First-principles data

r2SCAN ΔSCF predicts that Cl on C's site next to interstitial H in 4H-SiC (space group P63mc) (4H polytype, charge 0, on the C site with 4 Si at 1.88 to 1.90 Å, atom: Si with 3 C at 1.85 Å and 3 Si at 2.48 to 2.50 Å, 2.6 Å from the defect) (remark: such values missed their lab check; the frozen core may make Si's shifts 10 to 20% too large) has a Si 2p core-level shift relative to the same site in the perfect crystal of -1.15 eV, a ΔE$_B$(Si 2p) relative to the perfect-crystal Si site average of -1.16 eV, a Si 2p BE shift due to initial-state effects, relative to the same lattice site in the pristine bulk of -0.60 eV and a final-state contribution to the Si 2p core-level shift relative to the same site in the perfect crystal of -0.55 eV.